Computed values

* tetragonal Pt₁₂InSn₃ (space group P4/mmm): r2SCAN near-Fermi-level density of states (DOS, window half-width ≈ 0.4 eV) 0.407 states/eV per atom
* monoclinic ordered Ga₀.₄Al₀.₆P₀.₄Sb₀.₆ (space group Cm): r2SCAN volume per atom 25 Å³/atom
* Ca4RhAg3 (space group R-3m), (10-10) surface, 4.4 Å film: LDA workfunction 2.0 eV
* orthorhombic AgInS₂, (100)-oriented surface, film 10.5 angstroms in thickness: HSEsol EA 4.6 eV
* FeAsTe (space group P21/c), (010) surface, 12.1 Å film: r2SCAN computed smallest direct gap 0.360 eV
* hexagonal Ti₄CuGaN₂ (space group P-6m2), Au_Cu center, 1 out of 4: PBEsol near-Fermi-level density of states (DOS, window half-width ≈ 0.4 eV) 0.543 states/eV per atom
* orthorhombic LaCo₂Ga₅ (space group Immm): r2SCAN-L near-Fermi-level density of states (DOS, window half-width ≈ 0.2 eV) 0.532 states/eV per atom
* tetragonal ordered Cs₁.₅Rb₀.₅Te (space group P-4m2), neutral V_Te center, 24-atom supercell, referenced to the pure elements: vdW-DF-C09 (remark: doubtful: it includes the strain energy of another functional's geometry) formation energy 4.8 eV
* Cu2Sb-type MnAlGe (space group P4/nmm), As substituting for Al, 1 in 8: LDA+SOC near-Fermi-level density of states (DOS, window half-width ≈ 0.4 eV) 0.712 states/eV per atom, total spin magnetic moment of the cell 15.3 μB, largest local spin magnetic moment μ_spin 1.944 μB
* orthorhombic SrCd₂ (space group Imma), (110)-oriented surface, film 8.5 angstroms in thickness: SOGGA near-Fermi-level density of states (DOS, window half-width ≈ 0.2 eV) 0.726 states/eV per atom
* trigonal IrSn (space group P-3m1), Sb_Ir center, 1 out of 18: r2SCAN+SOC (remark: doubtful: it includes the strain energy of another functional's geometry) substitution energy E_sub 1.6 eV
* orthorhombic Ga₄NP₂Sb (space group Pmm2), Se_Sb center, 1 out of 4: SOGGA11 substitution energy E_sub -1.0 eV
* monoclinic NaCoNi₂O₆ (space group C2/m): HSE12s computed smallest direct gap 3.594 eV
* tetragonal Ta₂Co (space group I4/mcm), Na_Ta center, 1 out of 16: OFR2 near-Fermi-level density of states (DOS, window half-width ≈ 0.4 eV) 0.966 states/eV per atom
* tetragonal PtAuAl₄ (space group P4/mmm), Pb_Al center, 1 out of 16: AM05 near-Fermi-level density of states (DOS, window half-width ≈ 0.4 eV) 0.353 states/eV per atom
* YMnVSi2 (space group I-4m2), neutral V vacancy, 25-atom cell: PBEsol+DMFT largest long-lived d-shell local moment in the paramagnetic state 2.272 μB, max. d-shell μ_inst 2.851 μB